Computed values

a-SiO2 surface at a coverage of 4.1 OH/nm², loss peak (mostly the O-H stretch of hydrogen-bonded OH bonded to Si) in the infrared difference spectrum (after less before, reacting groups only, field normal to the surface, 20 cm-1 line width) of the step O-H* + SiMe3(OEt) → O-SiMe2(OEt)* + CH4, 1.5 nm² cell; r2SCAN+rVV10 (remark: not checked against measurements; one small patch, and a learned potential made the glass; the product may have lower forms); decrease in IR intensity per cell (single-line equivalent, matched by peak height) 12 km/mol
bare WC(0001), ending in W, ordered monolayer of the amine C10H6F17N (R-NH2 → RNH2*, R = 1H,1H,2H,2H-perfluorodecyl), 2.73 molecules per nm², 1 per cell; r2SCAN+rVV10 on rev-vdW-DF2 geometries (remark: not checked against measurements); reaction energy per molecule relative to the uncoated surface and gas-phase molecules (negative = favorable) -2.16 eV; bare-surface work function Φ0 5.15 eV
clean (001) surface of Si0.5Ge0.5, 2×1-reconstructed, band of the Si-Si stretch of SiH2 bonded to two Si (mixed with the Si-Si stretch of SiH3 bonded to Si; one mode per cell) at the reacting site after the step Si2H6(g) → Si2H5* + H* (at the two atoms of one dimer (bare Si and bare Si)), 2.5 nm² cell; rev-vdW-DF2 (remark: the product may have lower forms); harmonic vibrational wavenumber ν̃ 455 1/cm
HfC (Fm-3m), In impurity, rich limits set by the pure elements or spontaneous vacancies, ignoring other compounds; r²SCAN (remark: not checked against measurements); Q_int (equilibrium, Hf-rich, from the most stable site) 7.59 eV; Q_int (equilibrium, C-rich, from the most stable site) 9.00 eV
CoSi (P213), P trapped at a vacancy of Co, P next to 6 Co and 4 Si, one Si atom moved from its own site to a site of Co; r²SCAN; nearest P–Co separation 2.21 angstrom; nearest P–Si separation 2.43 angstrom; P offset from the closest perfect-lattice Si position (a vacancy) 0.12 angstrom
interstitial H near the interface of Al2O3 on cation-terminated In0.5Ga0.5As(001), 5.1 Å into the amorphous Al2O3 from interface 1, the upper cation-terminated (001) face of In0.5Ga0.5As against Al2O3, bonded to 1 O at charge +1, bonded to 2 Al at charge -1, Fermi level at the VBM of In0.5Ga0.5As, against H2 molecules; HISS (remark: one site in one model; not checked against measurements); E^f (q = -1) 2.81 eV
amorphous In-Zn oxide (In:Zn = 1:2), Zn atom (with a share of the trapped electrons; neighbours O at 1.92 and 1.94 Å; nearest metal In at 2.69 Å; 1.75 Å from the defect) at an O vacancy (charge 0; the missing O was bonded to 1 In and 3 Zn; nearest metals Zn at 1.7 Å, In at 2.4 Å, Zn at 2.4 Å, Zn at 2.7 Å and Zn at 3.0 Å); r2SCAN ΔSCF (remark: not checked against measurements; a learned potential made the glass); zinc 2p core-level binding energy minus its mean value in the film without defects 0.44 eV
rutile TiO2 (P42/mnm), aluminum–magnesium defect pair (Al_{Ti}–Mg_{Ti}), charge 0, spin 1/2, about C1 symmetry, nucleus: O with 1 Ti at 1.80 Å, 1 Al at 1.85 Å and 1 Mg at 2.04 Å, 2.5 Å from the atom with the most spin; HSE (remark: a lower, rearranged state exists); oxygen-17 hyperfine interaction tensor eigenvalue closest to zero 6.34 MHz; ¹⁷O principal hyperfine coupling constant (middle by magnitude) 7.74 MHz; largest-magnitude principal value of the ¹⁷O hyperfine tensor -8.51 MHz; core spin-polarisation contribution to A_iso(¹⁷O) 4.58 MHz
Ta2AlC (P63/mmc), interstitial N, most stable site, N next to 3 Al and 2 Ta; r²SCAN; partial charge on nitrogen from Bader analysis -2.27 e; N Bader volume 13.2 Å3
Si2CN4 (Aea2), substitutional niobium impurity at the carbon site; HSE; shortest Nb–N bond length, q = -3 1.82 angstrom; niobium displacement from the lattice site in the -3 charge state 1.29 angstrom
zircon-type ZrSiO4, He_{i} migration, path: the lowest for long-range travel along one line, charge 0; GGA-PBEsol (remark: not checked against measurements); migration barrier 0.05 eV; migration volume (positive if pressure raises the barrier) 0.2 Å3; strain derivative of the migration barrier for biaxial strain in the (001) plane (tensile positive) -10 meV/%; change in migration barrier per unit tensile strain, uniaxial stress along [100] -5 meV/%
glassy HfF4, ligand transfer F* + Si(CH3)3(NMe2) → NMe2* + SiF(CH3)3, which hands NMe2 to a top Hf atom (originally bonded to 6 F), 1.39 nm² cell; ωB97M-V//r2SCAN+rVV10 (remark: not checked against measurements; one site of one small amorphous model); adsorption energy before reaction (negative if bound) -1.71 eV; reaction energy from the separated reactants to the separated products -0.20 eV; ΔE from separated reactants to adsorbed products, prior to desorption -1.01 eV; energy to desorb the gaseous product 0.82 eV
Fe_In near the a-HfO2/a-In3GaZn2O8 interface, 0.7 Å into the amorphous In3GaZn2O8 from interface 2, at a site bonded to 6 O; HSE (remark: one site in one model; the glass itself may hold the carrier; includes a wider rearrangement of the stack; not converged with the cell's size; includes rebonding); ε_vert(+2→+1) − E_VBM(a-In3GaZn2O8) 1.38 eV; E_relax after vertical transition (+2 → +1) 1.21 eV; total mass-weighted displacement, +2/+1 4.8 amu^½ Å
amorphous Ga2O3, O atom (bonded to 3 Ga at 1.84 to 1.90 Å) (the higher in coupling of 2 such), defect-free, quenched sample 6; LAK on r2SCAN geometries (remark: such values missed their lab check; a learned potential made the glass); ¹⁷O quadrupolar coupling constant C_Q 4.85 MHz
SiH2I2* → SiH2I* + I* step on Si-terminated NiSi2(111) at a CH2CHCH2 precoverage of 5.2 nm⁻², 1.15 nm² cell; rev-vdW-DF2 (remark: this method missed its lab check on clean surfaces' barriers; the layer has a lower arrangement that the search missed; the barrier may be too high, as the path starts above the reactants' lowest state; the surface itself rearranges; the layer rearranges into a higher form than its reference, and a lower one may exist; the search may have missed a lower arrangement of the layer; only an estimate, as no saddle converged); energy of the activated complex relative to the reactant in the gas phase 1.23 eV
CH3CHOH adsorbate on Ru(0001) predosed with 1.3 cod per square nanometre, 1.59 nm² cell, cod: 1,5-cyclooctadiene; rev-vdW-DF2 (remark: this method missed its lab check on clean surfaces); formation energy E_f with respect to gaseous CH4, H2O and H2 1.44 eV